Calculated properties

In₃Pt₂ (P-3m1, trigonal) was studied in HISS, where its D(E) averaged from about 0.4 eV below to about 0.4 eV above EF equals 0.195 states/eV per atom.

Within BEEF-vdW, AlAu₅Mg₄ (P4/mmm, tetragonal) (remark: doubtful) is found to have a D(E) averaged from about 0.4 eV below to about 0.4 eV above EF of 0.250 states/eV per atom.

Within DFT-PBEsol, Ti2RuFe2IrGa2 (P-4m2) is found to have a D(E) averaged from about 0.4 eV below to about 0.4 eV above EF of 0.772 states/eV per atom, a near-EF spin polarization of -25.09 % and a largest on-site spin moment of 0.385 Bohr magnetons.

Within DFT-HSE06, Bi substituting for P in Ta3AsP2 (P-6m2) (1 in 8) is found to have a D(E) averaged from about 0.4 eV below to about 0.4 eV above EF of 0.137 states/eV per atom.

An Au_Co center in AlCoMo₃Nb₃ (R3, rhombohedral) (1 out of 4) was studied in DFT-r2SCAN, where its D(E) averaged from about 0.4 eV below to about 0.4 eV above EF equals 0.865 states/eV per atom, its near-EF spin polarization equals 4.41 %, its net spin magnetisation per cell equals 7.754 Bohr magnetons and its largest on-site spin moment equals 1.738 Bohr magnetons.

A neutral Al_Co center in Al₅CoY (P4/mmm, tetragonal) (28 atoms/cell) was studied in OFR2, where its D(E) averaged from about 0.4 eV below to about 0.4 eV above EF equals 0.333 states/eV per atom.

Within DFT-HSE06, Y4BiAs2Se (P2/m) is found to have a D(E) averaged from about 0.4 eV below to about 0.4 eV above EF of 0.238 states/eV per atom.

A Ge_Ga center (8-fold site) in Ga₂LaSr (P-1, triclinic) (1 out of 16) was studied in AM05, where its D(E) averaged from about 0.4 eV below to about 0.4 eV above EF equals 0.834 states/eV per atom.

Within rev-vdW-DF2, MoW₃C₄ (P-6m2, hexagonal) is found to have a D(E) averaged from about 0.4 eV below to about 0.4 eV above EF of 0.177 states/eV per atom.

Within DFT-HSE06, a Si_Cu center in CuSr₂O₃ (Immm, orthorhombic) (1 out of 5) is found to have a D(E) averaged from about 0.4 eV below to about 0.4 eV above EF of 0.071 states/eV per atom.

A neutral Ga_Zn center in Ga₆ZnCa₂ (C2/m, monoclinic) (36 atoms/cell) was studied in DFT-HSE06, where its D(E) averaged from about 0.4 eV below to about 0.4 eV above EF equals 0.281 states/eV per atom.

An In_Si center in NiPtSi (P4/nmm, tetragonal) (1 out of 8) was studied in DFT (LDA), where its D(E) averaged from about 0.4 eV below to about 0.4 eV above EF equals 0.200 states/eV per atom.